Task: estimate the r²SCAN+U result for NaMn2Mo2O10H3 (C2/m).
Answer: max. atomic moment 4.23 Bohr magnetons, saturation magnetization 0.00 T and E(lowest non-FM order) − E(FM) -6 meV per magnetic atom

Task: estimate the r²SCAN+U result for 12R-Rb2LiFeF6 (remark: the magnetic order is undecided).
Answer: max. atomic moment 4.10 Bohr magnetons, saturation magnetization 0.00 T and E(lowest non-FM order) − E(FM) 0.0 meV per magnetic atom

Q: What does r²SCAN+U give for TiNbO4 (I41md)?
A: The max. atomic moment is 0.65 Bohr magnetons, the saturation magnetization is 0.00 T and the E(lowest non-FM order) − E(FM) is -5 meV per magnetic atom.

Task: estimate the r²SCAN+U result for Cr2O3(PO4) (P21).
Answer: max. atomic moment 2.32 Bohr magnetons, saturation magnetization 0.26 T and E(lowest non-FM order) − E(FM) 1 meV per magnetic atom

Task: estimate the r2SCAN result for TlNiAsO4 (R-3).
Answer: max. atomic moment 1.66 Bohr magnetons, saturation magnetization 0.00 T and E(lowest non-FM order) − E(FM) -8 meV per magnetic atom

Task: estimate the r²SCAN+U result for Cs2NaCrF6 (R-3m) (remark: the magnetic order is undecided).
Answer: max. atomic moment 2.42 Bohr magnetons, saturation magnetization 0.21 T and E(lowest non-FM order) − E(FM) 0.0 meV per magnetic atom

Task: estimate the r²SCAN+U result for CaMnSi2O6 (C2/c).
Answer: max. atomic moment 4.22 Bohr magnetons, saturation magnetization 0.00 T and E(lowest non-FM order) − E(FM) -8.6 meV per magnetic atom

Q: What does r2SCAN give for BaLa2O2 (P-3m1)?
A: The max. atomic moment is 0.21 Bohr magnetons, the saturation magnetization is 0.00 T, the absolute value of the spin polarization at EF is 0.00 % and the E(lowest non-FM order) − E(FM) is -20 meV per magnetic atom.

Task: estimate the r2SCAN result for Y6FeBi2 (P-62m).
Answer: max. atomic moment 2.80 Bohr magnetons, saturation magnetization 0.02 T and absolute value of the spin polarization at EF 2 %

Q: What does r²SCAN+U give for Fe2WO6 (P42/mnm)?
A: The max. atomic moment is 3.99 Bohr magnetons, the saturation magnetization is 0.00 T and the E(lowest non-FM order) − E(FM) is -96 meV per magnetic atom.

Task: estimate the r2SCAN result for Sc3MgIn (Cmcm) (remark: the magnetic order is undecided).
Answer: max. atomic moment 0.39 Bohr magnetons, saturation magnetization 0.08 T, absolute value of the spin polarization at EF 2 % and E(lowest non-FM order) − E(FM) -3 meV per magnetic atom

Q: What does r²SCAN+U give for ZnMnSnO4 (P4122)?
A: The max. atomic moment is 4.08 Bohr magnetons, the saturation magnetization is 0.00 T and the E(lowest non-FM order) − E(FM) is -15 meV per magnetic atom.